With hybrid DFT (HSE06), we obtain for a (110) thin film of MgZnTe2 (around 11 angstroms thick, outermost tellurium swapped out for sulfur) an electron affinity of 3.53 eV.
With rMS-RPBEl, we obtain for Yb2Ni4SnPb [P4/mmm] (remark: doubtful) an average DOS within approximately ±0.4 eV of the Fermi level of 0.652 states/eV per atom.
Calculations on a palladium atom occupying a titanium lattice site in HfGa2-type TiAl2 (substituted fraction x = 1/8) with hybrid DFT (HSE06) yield an average DOS within approximately ±0.4 eV of the Fermi level of 0.322 states/eV per atom.
With N12, we obtain for LaAuAs(11-20) surface [P63/mmc] (6.6 Å thin film) an average DOS within approximately ±0.2 eV of the Fermi level of 0.676 states/eV per atom.
With hybrid DFT (HSE06), we obtain for a palladium atom occupying a nickel lattice site (next to 1 Pt and 7 Si) in PtNi3Si5 [P3m1] (substituted fraction x = 1/12) a ΔE_sub of 0.24 eV.
Calculations on the (100) surface of InGaAl3P5 [Imm2] (5.9 Å film) with DFT (r2SCAN) yield a surface energy σ of 1.00 J/m^2.
Calculations on a gallium atom occupying a silicon lattice site (site 3 of 6) in GeSi3C [R3m] (substituted fraction x = 1/18) with DFT (r2SCAN) yield a cell length a of 3.573 Å, a c of 45.26 Å and a per-atom volume change ΔV/V0 of 0.029 %.
With BEEF-vdW, we obtain for Al6P5Sb(1 0 0) surface [C2] (11.8 Å thin film) (remark: doubtful: it includes the strain energy of another functional's geometry) a surface energy σ of 0.97 J/m^2.
With PET-OMat-S (machine-learned potential), we obtain for IrAl3(0001) surface [P63/mmc] (11.6 Å thin film) a surface energy σ of 1.21 J/m^2.
With hybrid DFT (HSE06), we obtain for a neutral gallium vacancy (next to 8 Al and 4 Ga) in Ga5Al7 [C2/m] (Al-rich limit, 36-atom supercell) (remark: doubtful: it includes the strain energy of another functional's geometry) an E_form of 0.35 eV.
With DFT-PBEsol, we obtain for Au4Al3 [I4/mmm] a minimum optical phonon frequency ω_min at the Γ point (imaginary modes negative) of 41.09 1/cm.
With DFT-PBEsol, we obtain for a lead atom occupying an yttrium lattice site in yttrium orthoaluminate perovskite (substituted fraction x = 1/8) a total magnetic moment per cell of 0.996 μB and a largest local magnetic moment (spin contribution) of 0.186 μB.
With HISS+SOC, we obtain for Co2HfSi2 [Fmmm] a calculated energy band gap of 0.00 eV.
With TM, we obtain for VSn2S2Se4 [Cm] (remark: doubtful: it includes the strain energy of another functional's geometry) a formation energy of -0.50 eV/atom.
With DFT (r2SCAN), we obtain for a neutral germanium vacancy (site 1 of 2) in ZrGe5N8 [I-4] (supercell of 28 atoms) a total magnetic moment per cell of 4 μB and a largest local magnetic moment (spin contribution) of 0.660 μB.
Calculations on HfWO4 [Cmmm] with SevenNet-0 (machine-learned potential) (remark: doubtful: it relaxed to a cell whose proportions differ from the given one's by over 8%) yield a minimum optical phonon frequency ω_min at the Γ point (imaginary modes negative) of 66.56 1/cm.
Calculations on TaRuCo(10-10) surface [P63/mmc] (14.6 Å thin film) with DFT (r2SCAN) yield a magnetic moment of 0.04 μB/atom.
With SOGGA, we obtain for neutral interstitial lanthanum in La4PdNi [P4/mcc] (24-atom host supercell, chemical potentials taken from the elemental phases) (remark: doubtful: it includes the strain energy of another functional's geometry) an E_form of 0.98 eV.
With DFT-PBEsol, we obtain for Ag4Hg2Sn2SeS7 [P1] a mixing energy relative to Ag2HgSnSe4 and Ag2HgSnS4 in the Pmn21 structure of -0.558 meV atom⁻¹.
With r2SCAN+SOC, we obtain for the (100) surface of NbW4 [C2/m] (6.5 Å film) a calculated energy band gap of 0.00 eV.
With hybrid DFT (HSE06), we obtain for ZrSnO4 [I-4m2] a calculated energy band gap of 5.04 eV.
Calculations on a neutral tin vacancy in AgAlSnSe4 [Imma] (28-atom host supercell, chemical potentials taken from the elemental phases) with PET-OMAD-S (machine-learned potential) yield an E_form of 3.82 eV.
With PBEsol+DMFT, we obtain for a (101) thin film of Sr3Co2O4Cl2 (around 8 angstroms thick, outermost cobalt swapped out for manganese) a max. long-lived d moment (PM state) of 4.764 μB and a largest instantaneous d-shell moment m_inst of 4.788 μB.
With r2SCAN-L, we obtain for palladium tetrafluoride(1 0 0) surface [Fdd2] (11.5 Å thin film) a valence band maximum below the vacuum level of 8.63 eV.